[PBEsol] InZnBa in C2/m, #12, (010) slab, 7.5 Å thick layer: vacuum work function = 3.00 eV
[PBEsol] MoTaSe4 in Pmma, #51, nanosheet, 4L: vacuum work function = 5.54 eV
[r2SCAN] BiInAuNi3 in P3m1, #156, (11-20) slab, 8.8 Å thick layer: vacuum work function = 4.43 eV
[WC] GaAuSr4 in P4/mmm, #123, (110) slab, 8.2 Å thick layer: vacuum work function = 1.82 eV
[vdW-DF2] RhWV2 in P4/mmm, #123, (110) slab, 8.6 Å thick layer: vacuum work function = 4.93 eV
[BEEF-vdW] Zn2HfSc, thin (110)-oriented layer, thickness ~9 Å, Y replacing the outermost Hf atoms: vacuum work function = 3.58 eV
[SCAN+rVV10] In2Hf, thin (010)-oriented layer, thickness ~14 Å, Al replacing the outermost In atoms: vacuum work function = 4.10 eV
[r2SCAN+D3(BJ)] NbPtS2Se2 in Pm, sheet, 5 layers (remark: doubtful): vacuum work function = 5.16 eV
[PBEsol] ordered In0.75Ga0.25Te0.125Se0.875, neutral Ga(Se) (site 4 of 7) in a sheet, supercell of 32 atoms (remark: doubtful): vacuum work function = 4.80 eV
[AM05] InNiCoHf in F-43m, #216, (110) slab, 8.7 Å thick layer: vacuum work function = 3.90 eV
[PBEsol] SnCuAg in I4/mmm, #139, (100) slab, 4.1 Å thick layer: vacuum work function = 4.34 eV
[rev-vdW-DF2] Sn2Te3 in Pnma, sheet, 1 layer: vacuum work function = 5.17 eV